DFT results

Compound	Space group	System	Method	Remark	Result
hcp Ru(10-10) roughened by 0.75 monolayer of its own atoms on random lattice sites	-	mean of 2 samples, cut with its top layer 0.78 Å above the next, 92 Å² surface cell	PBEsol + Boltzmann transport	the same calculation in r2SCAN missed its lab check	diffuse scattering fraction 1 - p (0 for specular scattering) 0.810; resistivity size-effect coefficient per surface, Δρ × t, thick-film limit, average over current directions 5.50 μΩ cm nm; one surface's contribution to (ρ − ρ0)d in a thick film with current along [1-210] 7.51 μΩ cm nm; one surface's contribution to (ρ − ρ0)d in a thick film with current along [0001] 3.49 μΩ cm nm
OH-terminated amorphous InGaZnO₄ (6.9 OH nm⁻²)	-	intact adsorbed HfCl4, coverage 0.86 per nm²	r2SCAN on r2SCAN+rVV10 geometries	one small patch, and a learned potential made the glass; the surface is metastable, as it has a lower form; a bond of the surface opens	ΔE_vac (adsorbate-covered minus adsorbate-free surface) 1.41 eV
gas-phase dissociative electron attachment e⁻ + 4-NCC6H4NH2 → C7H5N2 (SMILES N#Cc1ccc([NH])cc1) + H⁻	-	parent molecule: 4-aminobenzonitrile	CCSD(T)//ωB97X-D3(BJ)	not checked against measurements	reaction threshold energy from thermochemistry at 0 K 3.25 eV
amorphous Si3N4 with 4.3 NH2 and 4.3 NH per nm²	-	reaction [C5H7O2]* + HfCpCl3 → Cl* + [C5H7O2]Hf(C5H5)Cl2 (HfCpCl3 = trichloro(cyclopentadienyl)hafnium) at a full inhibitor layer of acetylacetone (enol) (bound by Hacac + NH2* → C5H7O2* + NH3; 3.4 per nm²), less one molecule per cell,, 1.16 nm² cell, gas at 10 Pa	transition-state theory on r2SCAN+rVV10	not checked against measurements; its edge-sharing tetrahedra may be unusually reactive; one patch of a glass that a learned potential made; the slab has a lower form; with estimated vibrations	log10(A / s⁻¹) for the reaction from the adsorbed state at 250 °C 13.1; common logarithm of the forward reaction rate coefficient (per second, from the adsorbed state) at 250 °C -9.9
amorphous InGaZnO_x (In/Ga/Zn molar ratio 5/1/6)	-	Zn atom (bonded to 4 O; 3.43 Å from the defect) at an O vacancy holding one H (charge -1; as H on metal; the missing O was bonded to 1 In, 1 Ga and 1 Zn; nearest metals Ga at 1.6 Å, In at 2.2 Å, Zn at 2.9 Å, In at 3.3 Å and In at 3.5 Å)	LAK on r2SCAN geometries	such values missed their lab check; a learned potential made the glass; it may ionize in a larger cell; metals trap two of the electrons, and in HSE06 such forms are almost never as stable as charge +1	⁶⁷Zn C_Q 22.4 MHz
HfPtGa intermetallic	#190	r2SCAN structure	LAK + Boltzmann transport with a constant relaxation time	the same calculation in r2SCAN missed its lab check on Hall coefficients for a constant mean free path; a component's sign depends on the scattering that is assumed; so anisotropic that a polycrystal's value can lie far from the mean	ordinary low-field Hall coefficient RH for B ∥ a at 295 K (negative for electrons) -4.07 ×10⁻¹⁰ m³/C; low-field ordinary Hall coefficient RH at 295 K for B ∥ c 6.47 ×10⁻¹⁰ m³/C; ordinary ⟨RH⟩ (295 K, B → 0, orientation average) -0.556 ×10⁻¹⁰ m³/C
orthorhombic SrNbO₃	-	r2SCAN structure, axes a < c < b	HSE06 + Boltzmann transport with a constant mean free path	the same calculation in r2SCAN missed its lab check	ordinary low-field Hall coefficient RH for B ∥ a at 295 K (negative for electrons) -3.07 ×10⁻¹⁰ m³/C; weak-field ordinary Hall coefficient at 295 K with the magnetic field along the b axis -3.13 ×10⁻¹⁰ m³/C; low-field ordinary Hall coefficient RH at 295 K for B ∥ c -3.04 ×10⁻¹⁰ m³/C; ordinary ⟨RH⟩ (295 K, B → 0, orientation average) -3.08 ×10⁻¹⁰ m³/C
solid Al(C3H9As)Cl3 (C3H9As has SMILES C[As](C)C)	-	molecular crystal, space group P21/m, 2 formula units per primitive cell, hypothetical packing copied from the Ga analogue	PBE0-D4//rev-vdW-DF2	the same calculation in rev-vdW-DF2 missed its lab check on differences between like compounds	vibrationless sublimation energy Δ_subE at 0 K 106.2 kJ mol⁻¹; solid-to-gas enthalpy change at 298 K 100.9 kJ mol⁻¹; D4 vdW part of the vibrationless sublimation energy 84.1 kJ mol⁻¹
electron-impact ion-pair formation from gas-phase SF₅Cl giving SF₅⁺ and Cl⁻	-	-	ωB97M-V//ωB97X-D3(BJ)	not checked against measurements	reaction threshold energy from thermochemistry at 0 K 8.52 eV
the gas-phase dissociation ZrF2(NH2)⁻ → ZrF2 + NH2⁻	-	-	ωB97M-V//ωB97X-D3(BJ)	not checked against measurements; a ground state's spin is unsure	0 K dissociation energy 4.56 eV
InAl7N8	Cm	P on In's site, an ordered alloy, with the pure elements as reservoirs	r2SCAN with HSE06 band edges	not checked against measurements	formation energy ΔEf with the Fermi level at the center of the bandgap -1.39 eV; thermodynamically stable charge state at EF = E_VBM + Eg/2 2 e
monoclinic HfO₂(-111) hydroxylated to 2.3 bridged and 2.3 terminal OH groups/nm²	-	C atom (bonded to H and 2 N; C-N 1.33 to 1.34 Å) of intact adsorbed 1,2,4-triazole, coverage 0.76 per nm²	r2SCAN ΔSCF on r2SCAN+rVV10 geometries	its lab check passed, but had no case like this	EB(C 1s) (adsorbate-free surface E_vac = 0, calibrated to one experimental line) 291.63 eV